DFT results

Q: What does r²SCAN on HSE06 geometries give for Ru_i in corundum (aluminium oxide) (charge -1, spin 1/2, about C1 symmetry, nucleus: Ru with 4 O at 2.01 to 2.52 Å and 3 Al at 2.19 to 2.28 Å, part of the defect and with the most spin) (remark: transition-metal guests' couplings missed their lab check; this charge is never the stable one; the orbital term is left out, and may be large)?
A: The isotropic ¹⁰¹Ru hyperfine coupling a is -82.5 MHz and the axial ¹⁰¹Ru hyperfine coupling b (A∥ = a + 2b) is 22.3 MHz.